{"compound": "GaAl2P3", "space_group": "P3m1, trigonal", "system": "Zn substitutional on Ga, 1 of 4 replaced", "method": "DFT-PBEsol", "remark": "doubtful: it includes the strain energy of another functional's geometry", "substitution energy [eV]": 1.0}
{"compound": "Ni4AuCuSn2", "space_group": "R-3m, rhombohedral", "system": "Fe substitutional on Ni (next to 3 Au, 1 Cu, 6 Ni and 4 Sn), 1 of 16 replaced", "method": "DFT-r2SCAN", "remark": "doubtful: it includes the strain energy of another functional's geometry", "substitution energy [eV]": 0.7}
{"compound": "ordered Cu2Sb0.25As0.75", "space_group": "Amm2, orthorhombic", "system": "P substitutional on As (site 1 of 2), 1 of 6 replaced", "method": "SevenNet-l3i5 (machine-learned potential)", "substitution energy [eV]": 0.0}
{"compound": "Co3Ni2Si10", "space_group": "C2/m, monoclinic", "system": "Fe substitutional on Co (site 2 of 2), 1 of 6 replaced", "method": "DFT-PBE", "substitution energy [eV]": 0.5}
{"compound": "MoSSe", "space_group": "P-6m2, hexagonal", "system": "P substitutional on Se, doped at 1 in 8, biaxially strained by +2% in the (0001) plane", "method": "r2SCAN+rVV10", "remark": "doubtful: it includes the strain energy of another functional's geometry", "substitution energy [eV]": 1.4}
{"compound": "alpha-trisilicon tetranitride", "system": "Ge substitutional on N (site 2 of 4), 1 of 16 replaced", "method": "MACE-MPA-0 (machine-learned potential)", "substitution energy [eV]": 7.2}
{"compound": "ScPb2TaO6", "space_group": "Pmm2", "system": "Bi substituting for Pb, 1 in 8", "method": "DFT-PBE", "remark": "doubtful: it includes the strain energy of another functional's geometry", "substitution energy [eV]": 1.9}
{"compound": "Ga4TeSe2S", "space_group": "P3m1, trigonal", "system": "Pb substitutional on Ga (site 2 of 4), 1 of 16 replaced", "method": "r2SCAN+D3(BJ)", "substitution energy [eV]": 1.6}
{"compound": "LiOs2AgO6", "space_group": "R32, rhombohedral", "system": "B substitutional on O (next to 1 Li and 2 Os), 1 of 24 replaced", "method": "MACE-MPA-0 (machine-learned potential)", "substitution energy [eV]": 2.3}
{"compound": "ordered Mg0.2Cd0.8O", "space_group": "C2/m, monoclinic", "system": "Au substitutional on Cd (site 2 of 2), 1 of 12 replaced", "method": "SevenNet-0 (machine-learned potential)", "substitution energy [eV]": 2.7}
{"compound": "simple cubic germanium", "space_group": "Pm-3m, cubic", "system": "Si substitutional, 1 of 32 replaced", "method": "DFT-PBEsol", "remark": "doubtful: it includes the strain energy of another functional's geometry", "substitution energy [eV]": 0.3}
{"compound": "SnGe2C3", "space_group": "Cc", "system": "P substituting for C (site 2 of 3), 1 in 18", "method": "DFT-PBE", "remark": "doubtful: it includes the strain energy of another functional's geometry", "substitution energy [eV]": 1.0}
{"compound": "cubic Laves phase CaAl2", "system": "Sn substitutional on Al, 1 of 16 replaced", "method": "DFT-PBE", "substitution energy [eV]": -0.1}
{"compound": "V2AlC MAX phase", "space_group": "P63/mmc", "system": "In substituting for Al, 1 in 8", "method": "DFT-PBEsol", "remark": "doubtful: it includes the strain energy of another functional's geometry", "substitution energy [eV]": 0.8}
{"compound": "CuAu-type NaBi", "system": "Ti substitutional on Na, 1 of 16 replaced", "method": "MACE-MPA-0 (machine-learned potential)", "substitution energy [eV]": 1.1}
{"compound": "InGa4Sb5", "space_group": "Cm", "system": "Zn substituting for Ga (site 2 of 4), 1 in 12", "method": "SevenNet-0 (machine-learned potential)", "substitution energy [eV]": 0.0}
{"compound": "gray tin (elemental tin)", "system": "As substitutional, 1 of 32 replaced", "method": "DFT-r2SCAN", "remark": "doubtful", "substitution energy [eV]": 0.4}
{"compound": "ordered inverse spinel dizinc titanate", "system": "Sb substitutional on Ti, 1 of 4 replaced", "method": "MACE-MPA-0 (machine-learned potential)", "substitution energy [eV]": 5.1}
{"compound": "Ge3Si2C", "space_group": "P3m1, trigonal", "system": "Ga substitutional on Si (next to 4 Ge), 1 of 8 replaced", "method": "LAK", "remark": "doubtful: it includes the strain energy of another functional's geometry", "substitution energy [eV]": 0.2}
{"compound": "WReO6", "space_group": "P4/mmm, tetragonal", "system": "Ta substitutional on W, 1 of 4 replaced", "method": "AM05", "remark": "doubtful: it includes the strain energy of another functional's geometry", "substitution energy [eV]": -1.3}
{"compound": "PdPtSTe", "space_group": "R3m, rhombohedral", "system": "P substitutional on S, 1 of 7 replaced", "method": "rev-vdW-DF2", "substitution energy [eV]": -0.1}
{"compound": "MgInAlO4", "space_group": "R3m, rhombohedral", "system": "Pb substitutional on Al, 1 of 4 replaced", "method": "DFT (LDA)", "remark": "doubtful: it includes the strain energy of another functional's geometry", "substitution energy [eV]": 7.1}
{"compound": "pilsenite (Bi4Te3)", "system": "Se substitutional on Te (3-fold site), 1 of 12 replaced", "method": "r2SCAN+rVV10", "substitution energy [eV]": -0.2}
{"compound": "In3GaN4", "space_group": "Cm", "system": "Cd substituting for Ga, under +1.2% of biaxial strain in the (001) plane ({10-11} on the underlying hexagonal axes), 1 in 4", "method": "PET-MAD-S 1.6+D3(BJ) (machine-learned potential)", "substitution energy [eV]": 2.6}
{"compound": "ordered Ga0.75Al0.25P", "space_group": "P-4m2, tetragonal", "system": "Si substitutional on P (next to 4 Ga), 1 of 16 replaced", "method": "DFT-r2SCAN", "substitution energy [eV]": 2.0}
{"compound": "CaZn2Sb2", "space_group": "P-3m1, trigonal", "system": "Ag substitutional on Ca, 1 of 6 replaced", "method": "DFT-PBE", "substitution energy [eV]": 2.8}
{"compound": "titanium", "space_group": "Fm-3m, cubic", "system": "Mn substitutional, 1 of 27 replaced", "method": "optB86b-vdW", "remark": "doubtful: it includes the strain energy of another functional's geometry", "substitution energy [eV]": 0.4}
{"compound": "WMoS2Se2", "space_group": "P-6m2", "system": "Sb substituting for W, 1 in 4", "method": "MACE-MPA-0+D3(BJ) (machine-learned potential)", "substitution energy [eV]": 4.2}
{"compound": "zinc aluminate spinel", "system": "Li substitutional on Zn, 1 of 4 replaced", "method": "SevenNet-0 (machine-learned potential)", "substitution energy [eV]": 0.4}
{"compound": "β-tritin tetranitride", "system": "O substitutional on N (site 2 of 2), 1 of 16 replaced", "method": "DFT-PBE", "remark": "doubtful: it includes the strain energy of another functional's geometry", "substitution energy [eV]": -2.5}
{"compound": "ZrTiTe4", "space_group": "P2/m", "system": "Hf substituting for Ti, 1 in 4", "method": "r2SCAN+rVV10", "remark": "doubtful: it includes the strain energy of another functional's geometry", "substitution energy [eV]": -0.5}
{"compound": "Ge7Si5", "space_group": "R3, rhombohedral", "system": "Al substitutional on Si (site 1 of 5), 1 of 10 replaced", "method": "DFT-r2SCAN", "substitution energy [eV]": 0.5}